Simulation summary

| Crystal | System | Functional | Remark | ⁶³Cu isotropic hyperfine constant [MHz] | ⁶³Cu anisotropic hyperfine constant b (A∥ = a + 2b) [MHz] |
|---|---|---|---|---|---|
| alpha-Al2O3 | nearest-neighbor Mg_{Al}–Cu_{i} pair, charge -1, spin 1/2, about C3 symmetry, nucleus: Cu with 2 Al at 2.12 to 2.35 Å and 6 O at 2.14 to 2.18 Å, part of the defect, 2.12 Å from the atom with the most spin | r2SCAN on HSE06 geometries | transition-metal guests' couplings missed their lab check; this charge is never the stable one | 2384 | 77.3 |